First-principles data

Y7SbSe5 [Cmcm], 121Sb Mössbauer spectrum
functional: r2SCAN+rVV10
Sb IS vs. InSb: 1.71 mm/s
Sb Mössbauer quadrupole coupling constant e²qQ: 5.21 mm/s
principal component of the electric field gradient at the antimony site: -11.9 ×10²¹ V/m²
EFG asymmetry (Sb): 0.96

Ba2Mn2P2N [#12]
functional: r²SCAN
PDOS(EF) of barium 5d orbitals per eV per atom of Ba: 0.10
PDOS(EF) of manganese 3d orbitals per eV per atom of Mn: 0.41
PDOS(EF) of phosphorus 3p orbitals per eV per atom of P: 0.31
PDOS(EF) of nitrogen 2p orbitals per eV per atom of N: 0.19

Y7RhBr12 [#148]
functional: r2SCAN+rVV10
VB1–VB2 splitting: 0.00 eV

TaSi [#198]
functional: r²SCAN
volume-normalized absorption cross section of a small nanosphere in water (400–700 nm): 13 μm²/μm³
volume-normalized absorption cross section of a small nanosphere in water (700–1350 nm): 5.4 μm²/μm³